Computed values

- Ca4 Cu2 O1 S5 (C2/m): r2SCAN (remark: doubtful: the cell and its end members may not have kept one structure) energy of mixing from Ca2CuO3 and Ca2CuS3 in the Immm structure 22.71 meV/atom
- Ca4 Cu2 O5 S1 (C2/m): MACE-MPA-0 (machine-learned potential) (remark: doubtful: the cell and its end members may not have kept one structure) energy of mixing from Ca2CuO3 and Ca2CuS3 in the Immm structure 48.72 meV/atom